Computed values

AlC3Ta4 MAX phase, Sr at infinite dilution by r2SCAN → strontium heat of solution 1.94 eV, strontium solution energy E_sol at saturation 2.62 eV, volume change per Sr solute atom 10.1 Å^3
Hf5N6Zr [C2/m], Sr at infinite dilution by r2SCAN → strontium heat of solution 0.07 eV, strontium solution energy E_sol at saturation 0.98 eV, volume change per Sr solute atom 7.7 Å^3
N3YZr2 [I4/mmm], Sr at infinite dilution by r2SCAN → strontium heat of solution -0.49 eV, strontium solution energy E_sol at saturation 0.44 eV, volume change per Sr solute atom 9.3 Å^3